a shorted capacitor of tetragonal (P4mm) BaTiO3 (001) on SrO-ended SrRuO3(001) and under SrO-ended SrVO3(001), 17 cation planes thick, ending in TiO2, cubic perovskite SrRuO3 and cubic perovskite SrVO3 strained to fit the film, abrupt single-domain model, polarized away from the top interface, planes counted from the interface that the polarization points away from by r2SCAN+rVV10 (remark: not checked against measurements) -> out-of-plane polar offset Δz(cation–anion) at cation plane 1 0.14 Å, out-of-plane polar offset Δz(cation–anion) at cation plane 2 0.11 Å, out-of-plane polar offset Δz(cation–anion) at cation plane 3 0.12 Å, out-of-plane polar offset Δz(cation–anion) at cation plane 4 0.11 Å, out-of-plane polar offset Δz(cation–anion) at cation plane 5 0.12 Å, out-of-plane polar offset Δz(cation–anion) at cation plane 6 0.10 Å
elementary step SiH4* → SiH3* + H* on CoSi(100) (Co/Si termination, CH2CHCH2 precoverage 3.4 nm⁻²), cell cross-section 1.17 nm^2 by harmonic transition-state theory on rev-vdW-DF2 (remark: this method missed its lab check on clean surfaces' barriers; the layer rearranges into a higher form than its reference, and a lower one may exist) -> log10 of the reverse rate constant in s⁻¹ at 300 °C, per site at unit coverages 10.1, log10 of the reactive uptake coefficient at 300 °C, excluding site blocking by the layer 0.0
IrAl (space group Pm-3m), Rh migration by the vacancy mechanism, on Ir's site, paired with a vacancy of Ir by r2SCAN meta-GGA (remark: not checked against measurements; the ideal crystal is unstable in this method) -> solute–vacancy binding energy (positive = attractive) -0.01 eV
O-site C with added H close to the a-SiO2/a-InGaZnO4 interface, 6.4 Å into the a-InGaZnO4 from interface 2 by r2SCAN meta-GGA (remark: one site in one model; includes a wider rearrangement of the stack; an unsure charge correction; its depth differs with its charge; not checked against measurements) -> energy gain on capture of a free H atom (positive if bound) without change of the charge state +6 1.17 eV, energy gain on capture of a free H atom (positive if bound) without change of the charge state +4 1.59 eV, energy gain on capture of a free H atom (positive if bound) without change of the charge state +3 3.62 eV, binding energy of H relative to a free H atom (positive if bound), Fermi level at the VBM of amorphous InGaZnO4 4.40 eV, dissociation energy for release of a free H atom, E_F at midgap of a-InGaZnO4 3.64 eV, binding energy of H relative to a free H atom (positive if bound), Fermi level at the CBM of amorphous InGaZnO4 3.41 eV
gas-phase proton-transfer reaction WBr3F2 + HF → WBr2F3 + HBr by ωB97X-D3(BJ) -> r(W–F) for the bond formed in the first product 1.89 Å, Mayer bond index for the W-F bond formed in the first product 0.95, Hirshfeld charge of W in the first product 0.71 e, d(H–Br) of the new bond in the second product 1.42 Å, BO_Mayer(H–Br) of the new bond in product 2 0.99
gaseous TiCl3(dmp)⁺, doublet, cation of: trichloro(3-dimethylaminopropyl)titanium by ωB97X-D3(BJ) (remark: the ion is at best metastable) -> θ_min(Cl–Ti–Cl) 103 deg, widest Cl–Ti–Cl angle 118 deg, smallest Cl–Ti–N bond angle 97 deg, largest Cl–Ti–N bond angle 116 deg
amorphous indium zinc oxide with an atomic In:Zn ratio of 1:3, O atom (bonded to 2 In and 2 Zn; 2.59 Å from the defect) at an O vacancy holding one H (charge +1; as H on metal; the missing O was bonded to 3 In and 1 Zn; nearest metals In at 2.0 Å, In at 2.3 Å, Zn at 2.6 Å, In at 2.7 Å and In at 3.6 Å) by r2SCAN meta-GGA (remark: such values missed their lab check; a learned potential made the glass) -> ¹⁷O QCC (C_Q) -3.36 MHz, asymmetry parameter η of the electric field gradient tensor 0.18
hydroxylated α-Al2O3(1-102), with 4.1 terminal OH and 4.1 bridging OH per nm², after adsorbing 4.9 HCl per nm², 1.22 nm^2 surface supercell by r2SCAN+rVV10 (remark: from a provisional projection; the starting surface has a lower form) -> arithmetic mean of the Cl-Al ICOHP over added Cl atoms bonded to 1 Al -5.60 eV, ICOBI_avg (Cl–Al) for added Cl with 1 Cl–Al bonds 0.60
the aqueous cleavage of the Ge-O bond of Ge(OH)-OGeOH (a cluster model of GeO) by HF, 3 further explicit waters, etchant at 1 mol/L, a second alternative to the lowest path found, associative path by LC-ωPBE-D3(BJ)/SMD//B3LYP-D4 (remark: this method missed its lab check; rough, as a constrained structure stands in for a saddle) -> overall free-energy barrier ΔG‡ (25 °C, largest climb from the reactants or any earlier minimum) 30.6 kJ/mol
amorphous Ga2O3, O atom (bonded to 3 Ga; 3.44 Å from the defect) (the lower in coupling of 2 such) at an O vacancy (charge +2; the missing O was bonded to 3 Ga; nearest metals Ga at 2.1 Å, Ga at 2.2 Å, Ga at 3.0 Å, Ga at 3.1 Å and Ga at 3.3 Å) by LAK on r2SCAN geometries (remark: such values missed their lab check; a learned potential made the glass) -> ¹⁷O QCC (C_Q) 4.71 MHz
As4 Cl2 Cu4 La5 O4 (space group I4/mmm), r2SCAN-relaxed structure by r2SCAN meta-GGA -> ρ₀λ product along a (constant mean free path approximation) 38.5 ×10⁻¹⁶ Ω m², ρ₀λ product along c (constant mean free path approximation) 1.88e+06 ×10⁻¹⁶ Ω m², ρλ (constant λ, from direction-averaged σ) 57.7 ×10⁻¹⁶ Ω m²
GaN (wurtzite), Ca content 25% and Nb content 12.5% of cation sites, fully relaxed, single Ga30Ca12Nb6N48 SQS by DFT (PBEsol) (remark: not checked against measurements) -> unit-cell dimension a 3.358 Å, c-axis lattice constant 5.395 Å
clean (001) surface of tetragonal, β-Mo2N-structured W2N, ordered monolayer of the carboxylic acid C9H18O2 (R-COOH → RCOO* + ½ H2, R = octyl), grafting density 3.64 molecules/nm², 2 per simulation cell by optB88-vdW on rev-vdW-DF2 geometries (remark: not checked against measurements; noisy by about 0.05 eV) -> substrate work function before coating 4.23 eV
amorphous Si2N2O with surface concentrations [NH2] = 1.7 nm⁻², [OH] = 3.4 nm⁻² and [NH] = 3.4 nm⁻², etch step (*N)(*O)2SiF + HF(g) → (*O)2SiF2 + *NH (HF breaking the Si-N back bond), reacting Si with initial Si–F 1.59 Å, Si–O 1.62 and 1.62 Å and Si–N 1.70 Å, 1.70 Å bond cleaved, 1.18 nm² supercell by rev-vdW-DF2//r2SCAN+rVV10 (remark: r2SCAN+rVV10 missed its lab check on barriers; its edge-sharing tetrahedra may be unusually reactive; one patch of a glass that a learned potential made; one site of one small amorphous model; the surface is metastable, as it has a lower form) -> barrier height ΔE‡ above the adsorbed pre-reaction complex 1.46 eV, transition-state energy relative to the separated reactants 0.67 eV, energy barrier for the reverse reaction, starting from an intermediate 1.39 eV
an O vacancy with added 2 H near the interface of amorphous HfO2 on amorphous Al2O3, 0.1 Å into the amorphous Al2O3 from interface 1 by HISS (remark: one site in one model; the defect moves or rebonds away from this site; a lower structure may be missing; the passivant doesn't stay bonded at the defect; its depth differs with its charge; not checked against measurements) -> total binding energy with respect to 2 isolated H atoms (positive = stable), Fermi level at the a-HfO2 valence band edge 11.08 eV, total energy gain from adding 2 free H atoms, with the Fermi level in the middle of the gap of amorphous HfO2 4.72 eV
HF/α-MoO3(010) adsorption system (7.0 molecules nm⁻², initially clean surface), reaction HF(g) → HF(surface, split or whole), 1.29 nm^2 surface supercell by RPBE//r2SCAN+rVV10 (remark: not checked against measurements; a rebuilt layer, which a real surface needn't reach; the slab may be too thin) -> mean reaction energy between zero coverage and this coverage -0.32 eV, avg. reaction energy, initial coverage 5.4 nm⁻², final coverage as stated -0.38 eV
the gas-phase oxidative addition Rh(acac)(CO) + HBr → RhH(acac)Br(CO), acac: acetylacetonate by PW6B95-D3(BJ)//ωB97X-D3(BJ) (remark: the same calculation in ωB97M-V missed its lab check on transition metals' reaction enthalpies) -> 298 K reaction enthalpy -134.0 kJ/mol
bixbyite In2O3 (space group Ia-3), Ti–N complex (Ti_In–N_O), charge 0, C1 symmetry, local vibrational mode: the 2nd highest of 3, mostly of atoms other than the defect's N, in a phonon gap by r2SCAN meta-GGA (remark: its lab check passed, but had no case like this; the structure may be metastable in r2SCAN) -> change in harmonic vibrational frequency on ¹⁵N labelling of the ¹⁴N atom of the defect -0.2 cm-1, Δω (⁴⁸Ti → ⁴⁶Ti), harmonic, at one Ti atom 1.85 Å from the defect's N 1.3 cm-1
amorphous indium zinc oxide with an atomic In:Zn ratio of 5:1, O atom (bonded to 4 In at 2.08 to 2.21 Å), melt-quench model no. 7, without defects by LAK on r2SCAN geometries (remark: such values missed their lab check; a learned potential made the glass) -> ¹⁷O QCC (C_Q) -1.42 MHz
Si(CH3)3(N(CH3)2) + SiH3CH3 product channel of the gas-phase Si(CH3)4 + SiH3N(CH3)2 reaction by ωB97X-D3(BJ) -> ΔS_r(T = 298 K, P = 1 bar) 4.8 J/(mol K), ΣZPE(products) − ΣZPE(reactants) -0.8 kJ/mol
O-covered Mo(110) (0.50 ML, threefold sites, 2×1), N atom (bonded to 2 C and Ti, and to Mo of the surface; one of 2 alike) of intact adsorbed Ti(NMe2)4, surface coverage 0.89 nm⁻² by r2SCAN ΔSCF on r2SCAN+rVV10 geometries (remark: not checked against measurements; at best metastable, as a reacted form is lower) -> N 1s binding energy shift with respect to N bound to 2 C and one Ti in gas-phase TDMAT (work function of the adsorbate-free surface added) 0.07 eV, initial-state part of the N 1s shift (relative to N bonded to 2 C and Ti in gaseous Ti(NMe2)4, after adding the adsorbate-free surface's work function) 2.30 eV, final-state (screening) part of the N 1s shift (relative to N bonded to 2 C and Ti in gaseous Ti(NMe2)4, after adding the adsorbate-free surface's work function) -2.23 eV
distorted cubic TaN(100) without adsorbates, C atom (bonded to 3 H and N; one of 8 alike) of intact adsorbed Hf(NMe2)4, surface coverage 0.65 nm⁻² by r2SCAN+rVV10 (remark: the thin slab distorts; the surface is metastable, as it has a lower form) -> shortest C–H bond length 1.09 Å, largest bonded C–H distance 1.10 Å, d_C-N 1.44 Å, Δz above the uppermost heavy atom of the adsorbate-free surface 4.9 Å
C1 Si1 (space group F-43m), C-site O at the 90° Si-core Shockley partial, Burgers vector 1/6⟨112⟩, line along ⟨110⟩, glide plane (111), core structure: glide set, with the double-period reconstruction, one defect per 12.3 Å of line by HSE06 on r2SCAN geometries (remark: the same calculation in r2SCAN missed its lab check in Si) -> binding energy to the dislocation (positive = attractive) at a Fermi level 0.64 eV above the VBM 0.76 eV, binding energy to the dislocation (positive = attractive) at a Fermi level 2.23 eV above the VBM 1.66 eV
ordered Mg0.75Cd0.25Te (space group P-43m), C atom occupying a Cd lattice site, atomically ordered alloy by DD-RSH-CAM -> emission linewidth at 300 K for electron capture by the +1 charge state 0.32 eV